Calculated properties

Crystal; Space group; Case; Functional; Remark; Result
Au2Sr4N(100) surface; I4/mmm; t_film = 12.6 Å; HISS; doubtful: it includes the strain energy of another functional's geometry; specific surface energy 0.47 J/m^2
W5Ta2Ti; I4/mmm; neutral V(Ti) defect, 32 atoms per supercell, pure elements as reference; r2SCAN; -; defect formation enthalpy ΔHf 4.33 eV
MoTaS3Se; Pmc2_1; two-dimensional crystal, 1 monolayer; rVV10; -; formation energy per atom -0.87 eV atom⁻¹
tetragonal U3Si(101) surface; -; t_film = 9.7 Å; HSE06; -; near-Fermi-level density of states (DOS, window half-width ≈ 0.2 eV) 1.178 states/eV per atom
Cu4Pd2Ca2P5; I4/mmm; -; r2SCAN; -; "unit-cell edge length a 4.043 Å; cell length c 24.61 Å"
Ca2AgCu4Ga3; C222; Al substituting for Ga (5-fold site), 1 in 9; r2SCAN; -; "unit-cell edge length a 5.928 Å; cell length b 5.821 Å; cell length c 10.34 Å; mean distance between the dopant and its 5 nearest neighbours 2.472 Å; atomic volume change ΔΩ/Ω0 0.191 %"
Zr2SeTe3; Pm; -; r2SCAN+D3(BJ); -; "near-Fermi-level density of states (DOS, window half-width ≈ 0.4 eV) 0.202 states/eV per atom; polycrystalline shear modulus in the Voigt-Reuss-Hill approximation 20.04 GPa; polycrystalline Young's modulus (Hill) 48.24 GPa; isotropic Poisson ratio (VRH) 0.203"
PdIr2Ti3; P4/mmm; neutral Pd(Ir) defect, 24-atom supercell; PBEsol; -; near-Fermi-level density of states (DOS, window half-width ≈ 0.4 eV) 1.049 states/eV per atom